## anatase titanium(IV) oxide in I4₁/amd, Bi_Ti, charge 0, spin 1/2, about D2d symmetry, nucleus: Ti with 6 O at 1.88 to 1.99 Å, 6.19 Å from the atom with the most spin, mean of 4 alike
HSE06 results
remark: this charge is never the stable one
principal titanium-47 hyperfine parameter closest to zero: -1.58 MHz
⁴⁷Ti principal hyperfine coupling constant (intermediate in magnitude): -1.70 MHz
⁴⁷Ti hyperfine matrix eigenvalue with the largest absolute value: -2.18 MHz
core correction A_1c to the isotropic ⁴⁷Ti HFCC: 0.09 MHz